Formula; Symmetry; Case; Functional; Remark; Result
Mg2OsH6; Fm-3m; -1% (111) biaxial strain; HSE06@PBE; -; computed smallest direct gap 4.643 eV
B2 IrAl; -; at 7.5 GPa; AM05; -; "density of states within about 0.2 eV of the Fermi level 0.245 states/eV per atom; mean Fermi velocity 4.839 10⁵ m/s"
SnGeTe2; R-3m; +1.2% biaxial strain in the (0001) plane; MACE-MPA-0 (machine-learned potential); without LO-TO splitting; top optical phonon 137 cm⁻¹
ordered Mg0.5Zn0.5F2; Cmmm; -; r2SCAN; -; mean electron mass 0.52 electron masses
NaAgTa2O6; R3; at 2 GPa; mBJ; -; computed band gap 2.4 eV
TiNb2N3; Immm; uniaxial strain ∥ [001]: +2%, transverse dimensions constant; MACE-MPA-0 (machine-learned potential); -; "energy relative to the unstrained cell 4.629 meV/atom; uniaxial stress, positive in tension 6.837 GPa"
InGaO3; R-3; -0.8% biaxial strain in the (0001) plane; PBE+D3(BJ); -; mean electron mass 0.18 electron masses
selenium; Pm-3m; -; PBE; -; "density of states within about 0.2 eV of the Fermi level 0.483 states/eV per atom; mean Fermi velocity 16.28 10⁵ m/s"